Simulation summary

According to r2SCAN+rVV10, a capacitor at V = 0 (film: wurtzite Al0.67Sc0.33N (0001), both electrodes: TiN (111) with Ti termination) (8 cation planes thick, ordered alloy with zigzag chains of the rarer cation, rock-salt TiN strained to fit the film, abrupt single-domain model, with 1 N added for each outermost cation at its top interface, polarized away from the top interface, at the interface that the polarization points toward) (remark: not checked against measurements; the electrode is strained by up to 5.6%; an electrode reconstructed) has an interfacial Sc–Ti contact density (Sc in the film, Ti in the electrode) of 25.3 per nm², a minimum Sc(film)–Ti(electrode) interatomic distance d_min of 2.79 angstrom, an average Sc(film)–Ti(electrode) contact distance of 3.68 angstrom, an interfacial Al–Ti contact density (Al in the film, Ti in the electrode) of 21.7 per nm², a minimum Al(film)–Ti(electrode) interatomic distance d_min of 2.97 angstrom and an average Al(film)–Ti(electrode) contact distance of 3.00 angstrom.